Calculated properties

[a mean-field microkinetic model on rev-vdW-DF2 (worse than guessing on published processes)] thermal ALD of Ir on Ir(211) using Ir(CH2CHCH2)(CO)3 and O3, doses: 10 Pa for 2 s then 100 Pa for 10 s, with 5 s purges (remark: this model missed its lab check; every site acts as a step edge in the model; the precursor already loosens a ligand as it lands; the model has no sink for the precursor's carbon, so any that stays limits growth; crowding rests on a rough rule; saturation is unsure, as dense layers rebuild the surface; no growth of Ir, with solid IrO2 favoured; that may be false, as this functional puts deposition too far uphill; a gap in growth may be false, as a full layer can jam in the model): net Ir GPC at 100 °C = 0.00 atoms/nm²